First-principles data

Crystal	Symmetry	Case	Theory	Remark	Result
wurtzite AlN	P63mc	interstitial Ni, neutral	DFT-PBEsol	-	on-site force constant of Ni (softest direction) 11.1 eV/Å²; on-site force constant of Ni (intermediate direction) 15.8 eV/Å²; on-site force constant of Ni (stiffest direction) 15.8 eV/Å²
bare (110)-oriented tantalum surface	-	ordered monolayer of the phosphonic acid C18H39O3P (R-PO(OH)2 → RPO3H* + ½ H2, R = octadecyl), molecular coverage 3.72 nm⁻², 2 per periodic cell	BEEF-vdW on rev-vdW-DF2 geometries	this kind of calculation missed its lab check; such changes were mostly too negative	change in work function on coating -2.29 eV
isolated Cu⁰–Zr⁰ atom pair	-	minimum-energy electronic state among those found	scalar-relativistic r2SCAN	-	energy of the next electron configuration found above the lowest (0.25 Å apart) 0.82 eV; energy of the next electron configuration found above the lowest (0.35 Å apart) 0.37 eV; energy of the next electron configuration found above the lowest (0.4 Å apart) 0.74 eV; energy of the next electron configuration found above the lowest (0.45 Å apart) 0.25 eV; energy of the next electron configuration found above the lowest (0.5 Å apart) 0.72 eV; energy of the next electron configuration found above the lowest (0.6 Å apart) 0.24 eV
Ga-Zn-O in the amorphous phase (Ga:Zn at. ratio 1:1)	-	Zn atom (neighbours O at 1.93, 1.98, 1.99, 2.30 and 2.37 Å; H at 1.68 Å; nearest metal Zn at 3.00 Å; 1.68 Å from the defect) at interstitial H (charge 0; as H on metal; nearest metals Zn at 1.7 Å, Zn at 2.4 Å, Ga at 2.6 Å, Zn at 2.9 Å and Ga at 3.0 Å)	LAK on r2SCAN geometries	a learned potential made the glass; the isotropic part lacks core polarization; this form is never the stable one in HSE06	isotropic ⁶⁷Zn hyperfine coupling -56.9 MHz; principal ⁶⁷Zn hyperfine value (smallest in size) -34.1 MHz; principal ⁶⁷Zn hyperfine value (middle in size) -54.3 MHz; principal ⁶⁷Zn hyperfine value (largest in size) -82.3 MHz
amorphous SiO2 with 4.1 OH/nm²	-	pentakis(dimethylamido)tantalum adsorbed, 1.45 nm² supercell, gas pressure 10 Pa	transition-state theory on rev-vdW-DF2//r2SCAN+rVV10	not checked against measurements; one patch of a glass that a learned potential made; the slab has a lower form	log10 of the equilibrium fractional coverage by the intact molecule, ignoring reactions (250 °C) -5.6
near-interface As dangling-bond trap with Al, Ga and In back bonds (one of each) for Al2O3 on As-terminated In0.5Ga0.5As(001)	-	distance from interface 1 1.1 Å, within In0.5Ga0.5As, upper (001) face ending in As and adjoining Al2O3	HISS	one site in one model; the same calculation in HSE06 failed its lab check on Si and SiC	effective correlation energy U (charge 0) 0.09 eV
2H-WS2	P63/mmc	interstitial H, 2H polytype, at the measured lattice, charge -1, Cs symmetry, atom: the defect's H, with 1 S as neighbours	DFT-r2SCAN	-	single-atom (Einstein) wavenumber (stiffest axis, with all other atoms held) 1507 cm-1; single-atom (Einstein) wavenumber (middle axis, with all other atoms held) 798 cm-1; single-atom (Einstein) wavenumber (softest axis, with all other atoms held) 697 cm-1
β-trisilicon tetranitride	P6_3/m	C incorporated on the Si sublattice neighboring a vacant N site, ground-state configuration in each charge state	DFT-HSE06	not checked against measurements	relaxation volume (charge +3, Fermi level at the valence band top) -1.8 Å³; relaxation volume (charge +3, Fermi level at the conduction band bottom) 4.9 Å³; slope of the formation energy with tensile biaxial strain in the (001) plane (charge +3, Fermi level at the valence band top) -190 meV/%; slope of the formation energy with tensile strain under uniaxial stress along [100] (charge +3, Fermi level at the valence band top, minimum over orientations) -99 meV/%; slope of the formation energy with tensile strain under uniaxial stress along [100] (charge +3, Fermi level at the valence band top, maximum over orientations) 26 meV/%
transition state for the gas-phase ligand-exchange reaction RhCl3 + BH3 → RhHCl2 + BH2Cl	-	reaction step 1 of 2 on the singlet potential energy surface	ωB97X-D3(BJ)	-	Rh-Cl distance (bond that the reaction breaks) 2.28 Å; Rh-Cl Mayer bond order (bond that the reaction breaks) 0.67; B-H distance (bond that the reaction breaks) 1.36 Å; B-H Mayer bond order (bond that the reaction breaks) 0.58; Rh-H distance (bond that the reaction forms) 1.72 Å; Rh-H Mayer bond order (bond that the reaction forms) 0.37
CaF2-type cobalt disilicide	-	Ni incorporated on the Co sublattice	DFT-r2SCAN	not checked against measurements	isotropic principal value of the elastic dipole (positive if it expands the crystal) 0.9 eV
a single Cl adatom on Al(111)	-	-	transition-state theory on RPBE with r2SCAN+rVV10's prefactor	the same calculation in r2SCAN+rVV10 missed its lab check on barriers	rate per path of hopping in the easiest direction (25 °C) 4.6e+08 s⁻¹; rate per path of hopping in the easiest direction (100 °C) 2.4e+09 s⁻¹; rate per path of hopping in the easiest direction (250 °C) 1.6e+10 s⁻¹; rate per path of hopping in the easiest direction (400 °C) 4.4e+10 s⁻¹
Se-site Br in free-standing InSe single layer	-	-	r2SCAN+rVV10+SOC	depends on the cell's size; such values missed their lab check	transition level above valence band (0/-1) 1.69 eV; transition level below conduction band (0/-1) 0.36 eV; transition level relative to the vacuum level (0/-1) -4.55 eV
rock salt magnesium monoxide	-	As incorporated on the Mg sublattice, charge state +1	HSE06 (partly with r2SCAN force constants) + T-matrix	not checked against measurements; the defect's scattering is probably a little low; a weak resonance can come from the cell's size	resonant phonon-scattering frequency 4.0 THz
first transition state in the aqueous cleavage of the Ge-O bond of Ge(OH)3-OSiH3 (a cluster model of SiGe's oxide) by H2SO4	-	3 further explicit waters, etchant at 1 mol/L, its parts already together, associative path; at this point: Ge-O forms and H transfer	B3LYP-D4/C-PCM	-	Ge-O distance (bond to the leaving group) 1.808 Å; magnitude of the imaginary frequency 671 cm-1; Ge-O distance (forming bond) 2.130 Å; angle between the forming bond and the bond to the leaving group 178 degrees
Si3≡Si• dangling bond near the HfO2/Si(001) interface	-	0.7 Å into the Si from interface 2, the lower (001) face of Si against HfO2, total charge 0, reaction: Si• + H2 → Si-H + H	DFT-HSE06	one path at one site in one model; the bonds that change differ from those named; the released atom ends up bonded, not free; this method missed its lab check	forward barrier 0.85 eV; reverse barrier 0.87 eV; reaction energy (final less initial state) -0.03 eV
gaseous NH2Cl	-	name: chloroamine	CCSD(T)//ωB97X-D3(BJ)	-	vertical ionization energy 10.38 eV